r²SCAN predicts that BaGaGe (space group P-6m2) has a formation energy of -0.6 eV per atom.